DFT results

Within GGA-PBEsol, O at the asymmetric 61.9° grain boundary (1 -5 5)/(-7 -1 1) (Σ17) in bcc Mo (putative ground state, 5.64 solutes/nm²) (remark: not checked against measurements; a lower structure may exist) is found to have a segregation energy from its most stable site in bulk Mo, mean per solute atom (negative if bound) of -2.67 eV.